First-principles data

cubic Bi₂Ir₂O₇ (bismuth iridate) in Fd-3m, No. 227
functional: r²SCAN-L
average volume per atom: 12.8 Å^3/atom